When a H interstitial defect in diamond cubic silicon is calculated with HSE06, the trap level E<sub>t</sub> − E<sub>v</sub> (+/-) is 0.81 eV and the trap depth E<sub>c</sub> − E<sub>t</sub> (+/-) is 0.34 eV.
We ran r2SCAN+rVV10 on Mg<sub>2</sub>CdSb<sub>2</sub> (space group P3m1) and found that its principal EFG component V<sub>zz</sub> at the Cd site is 0.23 ×10²¹ V/m² and its Cd-site field-gradient asymmetry parameter is 0.00.
When Rb4RhSbBr12 (space group P4/mmm) is calculated with r2SCAN+rVV10, the spin polarization at E<sub>F</sub> is -42 %.
We ran r2SCAN with HSE06 band edges on K at the Ti position in anatase titanium dioxide (space group I4<sub>1</sub>/amd) (growth conditions most conducive to defect formation) and found that its formation energy (charge +3, Fermi level at VBM) is 3.01 eV, its formation energy (charge +2, Fermi level at VBM) is 3.84 eV, its formation energy (charge 0, Fermi level at VBM) is 6.73 eV, its formation energy (charge -1, Fermi level at VBM) is 8.10 eV and its formation energy (charge -3, Fermi level at VBM) is 11.95 eV.
We ran r2SCAN+U on Ni<sub>3</sub>PdO<sub>6</sub> (space group R3) and found that its 1D u<sub>rms</sub>(Ni) at 298 K is 0.058 Å, its 1D u<sub>rms</sub>(Pd) at 298 K is 0.049 Å and its 1D u<sub>rms</sub>(O) at 298 K is 0.067 Å.
We ran r2SCAN + SOC on Fe2Pt8Al (space group C2/m) and found that its μ<sub>orb</sub> of Fe (spins ∥ b) is 0.062 μ_B, its μ<sub>orb</sub> of Al (spins ∥ b) is -0.002 μ_B, its iron orbital moment m<sub>orb</sub> for the [0.19 0 1] spin direction is 0.072 μ_B and its aluminum orbital moment m<sub>orb</sub> for the [0.19 0 1] spin direction is -0.001 μ_B.
When Fe<sub>4</sub>Pd<sub>5</sub> (space group P6<sub>3</sub>/mcm) is calculated with r2SCAN + SOC, the anisotropy constant K is -0.36 MJ/m³ and the magnetic anisotropy energy (MAE) is -0.072 meV per magnetic atom.
When O vacancy in Ba2CaPd3O6 (space group Fmmm) (site 32p at 0.19 0.12 0.4) is calculated with HSE06, the trap level E<sub>t</sub> − E<sub>v</sub> (-/2-) is 2.35 eV and the trap depth E<sub>c</sub> − E<sub>t</sub> (-/2-) is 0.71 eV.
When Mg<sub>3</sub>Si<sub>9</sub>B<sub>36</sub>C (space group R3m) (absolute temperature 300 K) is calculated with r²SCAN, the median group velocity of heat-carrying phonons is 2.4 km s⁻¹.
When CsRb<sub>2</sub>AuO<sub>2</sub> (space group Pnma) is calculated with r2SCAN+rVV10, the principal EFG component V<sub>zz</sub> at the Au site is -58.4 ×10²¹ V/m², the Au-site field-gradient asymmetry parameter is 0.00, the magnitude of C<sub>Q</sub>(Au) is 772 MHz and the highest Au NQR frequency is 386 MHz.
When SrGeWO<sub>6</sub> (space group P312) is calculated with r²SCAN, the 1D u<sub>rms</sub>(Sr) at 0 K is 0.043 Å, the 1D u<sub>rms</sub>(Ge) at 0 K is 0.037 Å, the 1D u<sub>rms</sub>(W) at 0 K is 0.031 Å and the 1D u<sub>rms</sub>(O) at 0 K is 0.056 Å.
We ran r²SCAN on Hf4AuGaC2 (space group P-6m2) and found that its principal EFG component V<sub>zz</sub> at the Au site is -41.0 ×10²¹ V/m², its Au-site field-gradient asymmetry parameter is 0.00, its magnitude of C<sub>Q</sub>(Au) is 542 MHz and its highest Au NQR frequency is 271 MHz.